DFT results

- Nb on Hf's site in a stack of monoclinic HfO2(010) between TiN(001) electrodes with 3.7 more O per nm², 2.9 Å from the electrode's outer plane at interface 1, at a site bonded to 6 O, 9.4×10¹³ per cm²: r²SCAN (remark: one site in one model) number of electrons donated to the metal gate by the defect, Bader partitioning 0.41, distance from the Nb atom to its nearest bonded neighbour, O 1.8 Å, niobium Bader charge 2.84 e
- C substituting for O in a stack of amorphous Al2O3 sandwiched between TiN(001) electrodes, with 5.2 nm⁻² of excess O, 2.0 Å from the electrode's outer plane at interface 1, at a site bonded to 2 Al + 1 Ti, 8.6×10¹³ per cm²: r²SCAN (remark: one site in one model) number of electrons donated to the metal gate by the defect, Bader partitioning -0.19, distance from the C atom to its nearest bonded neighbour, Ti 1.9 Å, carbon Bader charge -1.69 e
- F interstitial in a Ti3AlC(001)/monoclinic HfO2(001)/Ti3AlC(001) stack, 2.0 Å from the electrode's outer plane at interface 1, 7.5×10¹³ per cm²: LAK (remark: one site in one model) number of electrons donated to the metal gate by the defect, Bader partitioning -0.55, fluorine Bader charge -0.92 e
- Al on Hf's site in a stack of amorphous HfO2 between TaN(001) electrodes with 4.8 more O per nm², 2.7 Å from the electrode's outer plane at interface 1, at a site bonded to 1 N + 6 O, 8.0×10¹³ per cm²: r²SCAN (remark: one site in one model) number of electrons donated to the metal gate by the defect, Bader partitioning -0.39, distance from the Al atom to its nearest bonded neighbour, O 1.79 Å, aluminum Bader charge 2.58 e
- F_O point defect in a-Al2O3 sandwiched by Ru(0001) contacts, 8.2 Å from the electrode's outer plane at interface 1, in the amorphous Al2O3, at a site bonded to 3 Al, 10.5×10¹³ per cm²: LAK (remark: one site in one model; includes another atom's leaving its site) number of electrons donated to the metal gate by the defect, Bader partitioning 0.69, fluorine Bader charge -0.93 e
- C on O's site in a stack of monoclinic HfO2(001) between TaC(001) electrodes, 1.3 Å from the electrode's outer plane at interface 1, at a site bonded to 2 Hf + 1 Ta, 7.5×10¹³ per cm²: GGA-PBEsol (remark: one site in one model; the defect moves or rebonds away from this site) number of electrons donated to the metal gate by the defect, Bader partitioning -0.09, carbon Bader charge -1.09 e
- H_i in an a-ZrO2 stack with TiN(001) electrodes on both sides, 1.8 Å from the electrode's outer plane at interface 1, 8.6×10¹³ per cm²: LAK (remark: one site in one model) number of electrons donated to the metal gate by the defect, Bader partitioning 0.31, hydrogen Bader charge -0.64 e
- oxygen interstitial in an amorphous HfO2 capacitor stack with Pt(111) electrodes, 1.9 Å from the electrode's outer plane at interface 2, 9.9×10¹³ per cm²: HSE (remark: one site in one model; run without spin) number of electrons donated to the metal gate by the defect, Bader partitioning -0.84, oxygen Bader charge -1.16 e
- hydrogen interstitial in an amorphous ZrO2 capacitor stack with Pt(111) electrodes, 2.2 Å from the electrode's outer plane at interface 1, 9.9×10¹³ per cm²: GGA-PBEsol (remark: one site in one model) number of electrons donated to the metal gate by the defect, Bader partitioning 0.37, hydrogen Bader charge 0.58 e
- C substituting for O in an orthorhombic Hf0.5Zr0.5O2 stack between TiN(111) electrodes with 5.6 nm⁻² excess O, 1.4 Å from the electrode's outer plane at interface 1, at a site bonded to 2 Hf + 3 Ti, 6.3×10¹³ per cm²: r²SCAN (remark: one site in one model) number of electrons donated to the metal gate by the defect, Bader partitioning -0.62, distance from the C atom to its nearest bonded neighbour, Ti 2.08 Å, carbon Bader charge -2.01 e
- interstitial H in a stack of amorphous Al2O3 between W(110) electrodes, 1.1 Å from the electrode's outer plane at interface 1, 8.8×10¹³ per cm²: HSE (remark: one site in one model; unstable Bader basins) number of electrons donated to the metal gate by the defect, Bader partitioning -0.36, hydrogen Bader charge -0.48 e
- hydrogen interstitial in an amorphous Al2O3 capacitor stack with Mo(110) electrodes, 1.3 Å from the electrode's outer plane at interface 1, 8.9×10¹³ per cm²: GGA-PBEsol (remark: one site in one model) number of electrons donated to the metal gate by the defect, Bader partitioning -0.28, hydrogen Bader charge -0.44 e
- Si substituting for Hf in a W(110)/monoclinic HfO2(010)/W(110) stack, 2.8 Å from the electrode's outer plane at interface 1, at a site bonded to 5 O, 9.4×10¹³ per cm²: HSE (remark: one site in one model; includes another atom's leaving its site) number of electrons donated to the metal gate by the defect, Bader partitioning -0.67, silicon Bader charge 2.24 e
- O vacancy in an Mo(110)–m-HfO2(010)–Mo(110) sandwich containing 5.6 surplus O atoms per nm², 1.9 Å from the electrode's outer plane at interface 1, at a site bonded to 2 Hf + 1 Mo, 9.4×10¹³ per cm²: GGA-PBEsol (remark: one site in one model) number of electrons donated to the metal gate by the defect, Bader partitioning 0.75
- oxygen vacancy in an O-rich W(110)/a-SiO2/W(110) stack (1.8 additional O per nm²), 1.7 Å from the electrode's outer plane at interface 1, at a site bonded to 1 Si + 2 W, 8.8×10¹³ per cm²: LAK (remark: one site in one model; unstable Bader basins) number of electrons donated to the metal gate by the defect, Bader partitioning 0.35
- N_O substitution in the Mo(110)/amorphous SiO2/Mo(110) sandwich containing 1.8 extra O per nm², 1.5 Å from the electrode's outer plane at interface 1, at a site bonded to 2 Mo + 1 Si, 8.9×10¹³ per cm²: r²SCAN (remark: one site in one model) number of electrons donated to the metal gate by the defect, Bader partitioning -0.36, distance from the N atom to its nearest bonded neighbour, Si 1.74 Å, nitrogen Bader charge -1.83 e
- interstitial F in a stack of amorphous SiO2 between Ru(0001) electrodes with 1.1 more O per nm², 1.7 Å from the electrode's outer plane at interface 1, 10.5×10¹³ per cm²: GGA-PBEsol (remark: one site in one model) number of electrons donated to the metal gate by the defect, Bader partitioning -0.61, fluorine Bader charge -0.64 e